Formula & Symmetry & System & Functional & Remark & Result \\
\hline
Ir$_{2}$Ta$_{2}$La & I4/mmm, tetragonal & - & LDA & - & near-Fermi-level density of states (DOS, window half-width ≈ 0.4 eV) 0.607 states/eV per atom \\
Ti$_{2}$C (dititanium carbide) & P-3m1, trigonal & neutral C$_{i}$ defect, 27-atom supercell, Ti-rich conditions & HSE06 & doubtful: it includes the strain energy of another functional's geometry & energy of formation 0.32 eV \\
RuB$_{2}$ (ruthenium diboride) & - & (100) film, ~10 Å thick, outermost Ru replaced by Ir & HSE06 & - & near-Fermi-level density of states (DOS, window half-width ≈ 0.2 eV) 0.178 states/eV per atom \\
(0001)-oriented Ni$_{2}$Fe$_{7}$ surface & P-3m1, trigonal & 14.6-Å-thick slab & r2SCAN & - & ⟨d$_{NN}$⟩ 2.394 Å; geometric slab thickness excluding atomic radii 13.67 Å; shortest nearest-neighbor distance 2.305 Å \\
InGeTe$_{3}$ & P2$_{1}$/m, monoclinic & - & MACE-MPA-0 (machine-learned potential) & doubtful: it relaxed to a cell whose proportions differ from the given one's by over 8% & cell volume per atom 33.5 Å³ per atom \\
(100)-oriented Y$_{4}$AsTe$_{3}$ surface & I4/mmm, tetragonal & 15.0-Å-thick slab & HSE06 & - & near-Fermi-level density of states (DOS, window half-width ≈ 0.2 eV) 0.380 states/eV per atom \\
Re2SSe2Te & P-1 & Cr substituting for Re (next to 3 Re, 1 S, 3 Se and 2 Te), 1 in 12 & LC-ωPBE & doubtful: the k-mesh, or the interpolation on it, may be too coarse & computed largest gap near E$_{F}$ 4.122 eV; computed HOMO-LUMO gap 4.122 eV \\
Ba$_{4}$SeTe$_{3}$ & Pmmm, orthorhombic & Sb$_{Te}$ defect (site 2 of 2), 1 out of 12 & r2SCAN+D4 & - & computed largest gap near E$_{F}$ 1.170 eV; computed HOMO-LUMO gap 0.274 eV \\
Y2RhSi2 & C2/m & (010) surface, 8.3 Å film & WC & - & computed electronic band gap 0.00 eV \\
AlAuTi & - & (11-20) film, ~9 Å thick, outermost Al replaced by In & MVS & - & work function 4.47 eV \\
(100)-oriented Ti$_{2}$CaSrO$_{6}$ surface & I-42m, tetragonal & 10.8-Å-thick slab & MACE-MPA-0 (machine-learned potential) & - & γ$_{surf}$ 0.84 J m⁻² \\
SnAgMg & I4/mmm, tetragonal & - & LDA & - & near-Fermi-level density of states (DOS, window half-width ≈ 0.4 eV) 0.362 states/eV per atom \\
Hf4SSe3Te4 & Pm & - & rVV10 & - & unit-cell edge length a 6.714 Å; lattice parameter b 3.891 Å; c-axis length 13.11 Å \\
Pb$_{6}$SSe$_{2}$Te$_{3}$ & P3m1, trigonal & P$_{Se}$ defect (site 2 of 2), 1 out of 8 & HSE06 & doubtful: it includes the strain energy of another functional's geometry & energy of substitution 2.10 eV \\
CoAlGe & P4/nmm & - & r2SCAN & - & unit-cell edge length a 3.924 Å; c-axis length 5.481 Å \\
Al$_{2}$VTi$_{3}$C$_{2}$ & P-3m1, trigonal & - & WC & - & near-Fermi-level density of states (DOS, window half-width ≈ 0.4 eV) 0.462 states/eV per atom \\